We ran r²SCAN on an In atom (neighbours O at 2.18, 2.20, 2.22, 2.22, 2.25 and 2.32 Å; nearest metal Zn at 3.06 Å; 3.92 Å from the defect) at an O vacancy (charge +1; the missing O was bonded to 2 In and 2 Zn; nearest metals In at 2.1 Å, Zn at 2.4 Å, In at 2.4 Å, Zn at 2.8 Å and Zn at 3.8 Å) in amorphous InGaZnO4 (a-InGaZnO4) (remark: a learned potential made the glass; it may ionize in a larger cell; this form is never the stable one in HSE06) and found that its net s spin on the atom (in its PAW sphere) is 0.013 electrons, its net p spin on the atom (in its PAW sphere) is 0.003 electrons and its net d spin on the atom (in its PAW sphere) is 0.000 electrons.